DFT results

According to r2SCAN+rVV10 with HSE06 band edges, a Fm-3m TiN(100)/Cmc21 K2Se3(010) stack (remark: this method failed a lab check: a barrier's change between two metals on one substrate) has an electron barrier of 0.146 eV and a hole barrier of 1.34 eV.

According to r2SCAN+rVV10 with HSE06 band edges, an I4/mmm TiAl3(001)/Fm-3m GeTe(100) stack (remark: this method failed a lab check: a barrier's change between two metals on one substrate) has an electron barrier of 0.299 eV and a hole barrier of -0.0178 eV.

According to r2SCAN+rVV10 with HSE06 band edges, a P-421c Pd4S(001)/Pm-3m RbHgF3(100) stack (remark: this method failed a lab check: a barrier's change between two metals on one substrate) has an electron barrier of 0.424 eV and a hole barrier of 1.80 eV.

According to r2SCAN+rVV10 with HSE06 band edges, a Fm-3m Ag(100)/P42/nmc Zn3P2(001) stack (remark: this method failed a lab check: a barrier's change between two metals on one substrate) has an electron barrier of 0.555 eV and a hole barrier of 0.616 eV.

At the r2SCAN+rVV10 with HSE06 band edges level, a Fd-3m LaRh2(110)/P-4m2 InGaSb2(100) [zincblende (110)] stack, coincidence cell 2 (remark: this method failed a lab check: a barrier's change between two metals on one substrate) shows an electron barrier of 0.0376 eV and a hole barrier of 0.0749 eV.

At the r2SCAN+rVV10 with HSE06 band edges level, I4/mmm MoSi2(110) on Cmc21 SrBi2Ta2O9(100) (remark: this method failed a lab check: a barrier's change between two metals on one substrate) shows an electron barrier of 0.235 eV and a hole barrier of 3.50 eV.

According to r2SCAN+rVV10 with HSE06 band edges, NiAl(110) on CaF2(111) (fluorite structure) has an electron barrier of 3.26 eV.

At the r2SCAN+rVV10 with HSE06 band edges level, a Fm-3m Au(100)/P4/nmm NdOCl(001) stack (remark: this method failed a lab check: a barrier's change between two metals on one substrate; 4f levels left out) shows an electron barrier of 2.43 eV and a hole barrier of 3.51 eV.

At the r2SCAN+rVV10 with HSE06 band edges level, P4/mbm Mo3B2(201) on Fm-3m GeTe(110) (remark: this method failed a lab check: a barrier's change between two metals on one substrate) shows an electron barrier of 0.491 eV and a hole barrier of -0.210 eV.

According to r2SCAN+rVV10 with HSE06 band edges, a Pm-3m YbHg(100)/Pnma Sr3GeO(010) stack (remark: this method failed a lab check: a barrier's change between two metals on one substrate) has an electron barrier of 0.489 eV and a hole barrier of 0.168 eV.

At the r2SCAN+rVV10 with HSE06 band edges level, Mo(110) on ZrO2(101) (tetragonal zirconia structure) shows an electron barrier of 1.55 eV.

According to r2SCAN+rVV10 with HSE06 band edges, an I4/mmm In(101)/I-42d AgInSe2(110) stack (remark: this method failed a lab check: a barrier's change between two metals on one substrate) has an electron barrier of -0.0665 eV and a hole barrier of 0.949 eV.